HI adsorbed on Si-terminated tetragonal MoSi2(112) precovered with 7.3 Si per nm², 1.24 nm² cell by optB88-vdW//rev-vdW-DF2 (remark: the same calculation in rev-vdW-DF2 missed its lab check on clean surfaces; an adsorbed state may be short-lived; the search may have missed a lower arrangement of the layer) → energy of adsorption (negative = exothermic) -0.51 eV
non-crystalline In₂O₃, O atom (bonded to 3 In; to 4 In without the defect; 2.58 Å from the defect) at an O vacancy holding one H (charge +1; as H on metal; the missing O was bonded to 4 In; nearest metals In at 1.8 Å, In at 2.6 Å, In at 2.6 Å, In at 3.6 Å and In at 3.6 Å) by r²SCAN (remark: not checked against measurements; a learned potential made the glass; includes a lasting rearrangement of the glass; without the cell's charged background, about 0.2 eV higher per unit of positive charge; with the core hole its sign may differ) → initial-state O 1s binding energy relative to the average for oxygen in the defect-free film 0.16 eV, initial-state O 1s core-level binding energy shift relative to the same atom in the defect-free structure -0.32 eV
Ge dangling bond (backed by two Ge and one O) with P in place of the Ge near the interface of Al2O3 on Ge(001), at a depth of 0.8 Å in Ge, measured from interface 1 between its upper (001) face and Al₂O₃ by HISS (remark: one site in one model; not checked against measurements) → passivation reaction energy (negative if exothermic) exchanging atoms with black P and Ge (Fermi level at mid-gap of Ge) -0.50 eV
β-Si3N4(0001) with 6.0 F and 6.0 NH per nm², surface Si atom (bonded to 3 N, and to O of the adsorbate; 1.2 Å below the adsorbate-free surface's top heavy atom) beside reacted Hf(OMe)4 (turned into C4H12FHfO4 (with F from the slab, on Si)), coverage 0.67 per nm² by r2SCAN on r2SCAN+rVV10 geometries (remark: other products may be lower) → Bader charge on Si in the ground state 3.12 e, final-state Bader charge of Si, including the core-hole charge 3.16 e
monoclinic gallium(III) oxide, Mn_Ga, Ga sublattice position coordinated by 6 O atoms, mean separation 2.00 Å, total spin magnetization 4 μB (charge state 0), 5 μB (charge state -1) by r²SCAN (remark: such energies were too low in their lab check) → vertical defect-to-conduction-band transition energy, initial charge -1 1.38 eV
single Ru adatom on W(110) with Sb in a quarter of its top layer by transition-state theory on r2SCAN+rVV10 (remark: not checked against measurements; the adatom is metastable, as it's lower once it enters or rearranges the surface; the adatom is partly embedded, or the surface buckles under it; the added element's arrangement is assumed) → k_hop per path along the easiest direction (T = 25 °C) 2.7e-11 s⁻¹, k_hop per path along the easiest direction (T = 100 °C) 1.1e-06 s⁻¹, k_hop per path along the easiest direction (T = 250 °C) 0.20 s⁻¹, k_hop per path along the easiest direction (T = 400 °C) 160 s⁻¹
5-ML WS₂ with AbA/CaC/AcA/CaC/AbA interlayer registry, stacking order: bottom → top, anions: uppercase by optB86b-vdW (remark: not checked against measurements) → cell parameter a (kept at the isolated-layer value) 3.168 Å, layer-layer binding energy per vdW interface 25.25 meV Å⁻², potential step (top vacuum minus bottom vacuum) 0.0 mV, 2D polarization Pz (+z upward, normal to the layers) 0.000 pC/m
gas-phase reaction [InCl2Br]2 → 2 InCl2Br by a collision-limit estimate on ωB97M-V//PBE0-D3(BJ) (remark: not checked against measurements) → maximum possible log10 k∞ at 200 °C, k∞ in s⁻¹ 5.4, maximum possible log10 k∞ at 300 °C, k∞ in s⁻¹ 7.8, maximum possible log10 k∞ at 400 °C, k∞ in s⁻¹ 9.5
vacancy-containing ZrO₂, antipolar o-phase (Pbca), 3.12% of O lattice sites unoccupied without compensation, supercell of Zr₃₂O₆₂, σij = 0 for all components by GGA-PBEsol (remark: not checked against measurements) → pseudocubic short-axis length 5.022 Å, length of the middle pseudocubic axis 5.052 Å, maximum pseudocubic lattice parameter 5.248 Å
the gas-phase reaction Sn(SH)4 → Sn(SH)3 + SH by a collision-limit estimate on r2SCAN-D4//PBE0-D3(BJ) (remark: not checked against measurements) → maximum possible log10 k∞ at 200 °C, k∞ in s⁻¹ -11.4, maximum possible log10 k∞ at 300 °C, k∞ in s⁻¹ -6.3, maximum possible log10 k∞ at 400 °C, k∞ in s⁻¹ -2.7
OH-terminated amorphous SiO₂ (4.1 OH nm⁻²), (cyclopentadienyl)tris(dimethylamido)hafnium adsorbed on a full inhibitor layer of 1,3-dimethylimidazol-2-ylidene (bound by IMe + H* → C5H9N2*; 0.7 per nm²), 1.45 nm² supercell by r2SCAN+rVV10 (remark: not checked against measurements; one patch of a glass that a learned potential made; the slab has a lower form) → molecular adsorption energy (negative if bound) -0.76 eV
amorphous In-Ga-Zn oxide (In:Ga:Zn = 4:2:3), O atom (neighbours In at 2.07 Å (which has 4 O), In at 2.08 Å (5 O), In at 2.10 Å (6 O); 3.32 Å from the defect) at an O vacancy (charge +1; the missing O was bonded to 3 In; nearest metals In at 2.1 Å, In at 2.1 Å, In at 2.5 Å, Zn at 2.9 Å and In at 3.3 Å) by LAK on r2SCAN geometries (remark: not checked against measurements; a learned potential made the glass; it may ionize in a larger cell; this form is never the stable one in HSE06) → ¹⁷O a_iso -65.3 MHz, ¹⁷O hyperfine principal value (smallest in magnitude) -55.4 MHz, intermediate-magnitude principal value of the ¹⁷O hyperfine tensor -55.7 MHz, ¹⁷O hyperfine tensor eigenvalue of greatest magnitude -84.8 MHz
gas-phase reaction Hf(nPr)(NMe2)3 → Hf(NMe2)3 + nPr by a collision-limit estimate on PBE0-D3(BJ) (remark: not checked against measurements) → maximum possible log10 k∞ at 200 °C, k∞ in s⁻¹ -13.2, maximum possible log10 k∞ at 300 °C, k∞ in s⁻¹ -7.4, maximum possible log10 k∞ at 400 °C, k∞ in s⁻¹ -3.3
splitting of Si(OH)₃-OH at its Si-O bond by NH₂O⁻ dissolved in water, 3 additional explicit water molecules, 1 M etchant, associative mechanism by r2SCAN-D4/SMD//B3LYP-D4 (remark: this method missed its lab check) → ΔG‡(25 °C, largest rise from reactants or any earlier minimum) 72.9 kJ mol⁻¹, log₁₀(k_TST/s⁻¹) per bond (25 °C, [etchant] = 1 M) 0.0
loss of one O atom from adsorbed MoOBr₂ to the Mo(110) surface, leaving MoBr₂* and O* by r2SCAN+rVV10//rev-vdW-DF2 (remark: this method puts whole depositions too far uphill) → reaction energy E_rxn, non-interacting separate adsorbates -0.61 eV
m-zirconium dioxide, Hᵢ, charge -1, C1 symmetry, atom: the defect's H, with 3 Zr and 4 O as neighbours by r²SCAN → on-site force constant along the stiffest axis (all other atoms fixed) 7.58 eV/Å², on-site force constant along the intermediate principal axis (all other atoms fixed) 6.56 eV/Å², self-force constant along the softest principal axis with the rest of the lattice frozen 2.93 eV/Å², ΔZPE (H − D, harmonic approximation) 65 meV
unimolecular decomposition of the free SiCl₃(NH₃) cation to Cl + SiCl₂(NH₃)⁺ by ωB97M-V//ωB97X-D3(BJ) (remark: not checked against measurements) → dissociation energy D_0 4.83 eV
amorphous In-Ga-Zn-O (In:Ga:Zn = 3:1:2), Zn atom (bonded to 4 O; 3.39 Å from the defect) at an O vacancy holding two H (charge +2; as one H on metal and a hydroxyl; the missing O was bonded to 2 In and 1 Ga; nearest metals In at 2.1 Å, In at 2.4 Å, Ga at 2.4 Å, Ga at 3.2 Å and Zn at 3.5 Å) by LAK on r2SCAN geometries (remark: such values missed their lab check; a learned potential made the glass; the sign means little, as η is near 1) → electric quadrupole interaction constant C_Q(⁶⁷Zn) -27.1 MHz
interstitial N at the coincidence interface of tetragonal MoSi2(110) with β-Si3N4(0001), one impurity atom per 0.53 nm², near-coincidence match of 3:1 surface cells, in-plane rotation 29.9°, misfit accommodated by straining Si₃N₄ 3.1% and 2.8% by RPBE (remark: the same calculation in r2SCAN missed its lab check; an idealized interface, with no sites tried inside the Si3N4; the fracture surfaces are metastable; includes a transfer of charge that parted faces wouldn't have) → Δ(2γ_int) per solute atom in the Rice-Wang model, solute on the Si₃N₄ fracture surface (negative = embrittling) 0.71 eV
gas-phase reaction MoO2F → MoOF + O by a collision-limit estimate on CCSD(T)//PBE0-D3(BJ) with Lindemann falloff (remark: not checked against measurements) → log10 of an upper bound on the rate constant in s⁻¹ at 300 °C, in 100 Pa of N₂ -41.0
O-site F in amorphous Ga-Zn mixed oxide ([Ga]:[Zn] = 2:1), on a threefold-coordinated O site with Ga neighbors at 1.85, 1.90 and 1.90 Å in the pristine host by HISS (remark: a learned potential made the glass; not checked against measurements; one site in one model) → energy of reaction of ½F₂ with the oxygen vacancy of charge 0 to give a filled site of charge +1 (Fermi level at the bottom of the conduction band, negative if energetically favourable) -3.19 eV, energy of reaction of ½F₂ with the oxygen vacancy of charge +2 to give a filled site of charge +1 (Fermi level at the bottom of the conduction band, negative if energetically favourable) -5.37 eV
a free-standing (101) film of 8 cation layers cut from polar orthorhombic (Pca21) HfO2, polar axis c, 1×2 cell, with 3 × (F⁻ added on the positive face and O replaced by F on the negative face) per 73 Å² cell by r2SCAN+rVV10 (remark: the same calculation in HSE06 missed its lab check; the k-mesh can miss a band edge) → ionization energy from the bulk VBM at the positive polar surface 8.40 eV, bulk-referenced ionization potential of the negatively polarized surface 7.16 eV
amorphous In-Ga-Zn oxide (In:Ga:Zn = 1:2:1), Ga atom (bonded to 4 O; 3.58 Å from the defect) at an O vacancy (charge +2; the missing O was bonded to 1 In, 2 Ga and 1 Zn; nearest metals Ga at 2.4 Å, Zn at 2.5 Å, In at 2.5 Å, Ga at 2.8 Å and Ga at 3.6 Å) by r²SCAN (remark: not checked against measurements; a learned potential made the glass; without the cell's charged background, about 0.2 eV higher per unit of positive charge; with the core hole its sign may differ) → initial-state Ga 1s binding energy relative to the average for gallium in the defect-free film -0.08 eV, initial-state Ga 1s core-level binding energy shift relative to the same atom in the defect-free structure 0.03 eV
pristine copper (111) substrate, Cl atom (bonded to 3 Cu of the surface; one of 3 alike) of the adsorbed product of the step MoCl3* → MoCl2* + Cl* (earlier: MoCl5 dissociates at its bond to Cl, then the fragment gives Cl to the face), at a coverage of 1.14/nm² by RPBE ΔSCF on r2SCAN+rVV10 geometries (remark: its lab check passed, but had no case like this; the product may have lower forms) → Cl 2p3/2 binding energy (referenced to the Fermi level, calibrated to one measured line) 198.37 eV
gaseous Sc(NH2)2, name: diamidoscandium by B2GP-PLYP-D3(BJ)//ωB97X-D3(BJ) (remark: not checked against measurements) → first vertical ionization energy 5.88 eV, adiabatic IE 5.80 eV, EA_vert 0.57 eV, adiabatic electron affinity 0.64 eV, E(neutral) − E(anion) at the anion's equilibrium geometry 0.62 eV
the gas-phase dissociation CF3CF2CHF2 → CHF2CFCF3 + F, parent molecule: 1,1,1,2,2,3,3-heptafluoropropane by B2GP-PLYP-D3(BJ)//ωB97X-D3(BJ) (remark: not checked against measurements) → bond dissociation energy (BDE) at 0 K 4.87 eV
O-site F in amorphous Ga-Zn mixed oxide ([Ga]:[Zn] = 5:1), relative to half a molecule each of F₂ and O₂, electron chemical potential at the CBM, O site originally bonded to Ga at 1.85, 1.85 and 1.89 Å by r²SCAN (remark: a learned potential made the glass; not checked against measurements; one site in one model; a lower form of another sort isn't counted) → formation energy in charge state +1 0.61 eV
H₂S/GaAs(110) adsorption system with a bare substrate, coverage 0.74 × 10¹⁴ cm⁻², molecular state by RPBE-D3//r2SCAN+rVV10 (remark: the same calculation in r2SCAN+rVV10 missed its lab check) → adsorption energy, defined as E(adsorbate/surface) − E(surface) − E(free adsorbate) -0.71 eV
the aqueous equilibrium [Ni(C5H7O2)(H2O)4]⁺ ⇌ [Ni(C5H7O2)(OH)(H2O)3] + H⁺, ligand, in any protonation state: acetylacetonate by r2SCAN-D4/SMD//B3LYP-D4 with 12 explicit outer waters (remark: the same calculation in ωB97M-V/SMD missed its lab check; the method's mean absolute error on like measurements is 2.6 log units) → ionisation constant pKa at 25 °C 4.7
Ni₆MgGe₆ (P6/mmm), relaxed using the r2SCAN functional by HSE06 + Boltzmann transport with a constant mean free path (remark: not checked against measurements) → transverse orbital magnetoresistance ratio averaged over three axes for field times mean free path of 100 T nm 3.1 %, transverse orbital magnetoresistance ratio averaged over three axes for field times mean free path of 1000 T nm 73 %, longitudinal orbital MR (three-axis average, field × mean free path = 100 T nm) 1.6 %, longitudinal orbital MR (three-axis average, field × mean free path = 1000 T nm) 26 %
Ag (elemental silver) (Fm3̄m), freestanding [100]-oriented nanowire, 0.87 nm in diameter,, 14 atoms in one repeat length by PBEsol on rescaled r2SCAN geometries (remark: this method missed its lab check on elements' work functions) → work function 4.05 eV
WSi₂ (tungsten disilicide) (I4/mmm), suspended (001)-oriented film, 0.78 nm in thickness,, [010] transport at 300 K, 6 atomic layers, two Si-terminated surfaces with an as-cut outer Si–W interlayer distance of 1.29 Å by PBEsol on rescaled r2SCAN geometries (remark: not checked against measurements) → ballistic Landauer conductance per unit width at μ − EF = -0.2 eV 7.64 G₀/nm, ballistic Landauer conductance per unit width at μ − EF = -0.1 eV 5.94 G₀/nm, ballistic Landauer conductance per unit width at μ − EF = +0.1 eV 7.69 G₀/nm, ballistic Landauer conductance per unit width at μ − EF = +0.2 eV 7.70 G₀/nm